Computed values

orthorhombic manganese(II) selenate [Cmcm]
functional: SevenNet-l3i5 (machine-learned potential)
remark: doubtful: it includes the strain energy of another functional's geometry
energy relative to the Pnma structure: 0.62 meV/atom

tetragonal La2FeGaO6 [P4/mmm]
functional: r²SCAN
remark: doubtful
net magnetic moment: 0.46 μB/atom

trigonal CrMoCN [P3m1]
functional: PBE+rVV10L
net magnetic moment: 0.19 μB/atom

triclinic Al2TaNbN4O2 [P1], -2.4% [100] uniaxial strain, lateral dimensions fixed
functional: GGA-PBE
remark: doubtful
mean electron effective mass: 3.84 m_e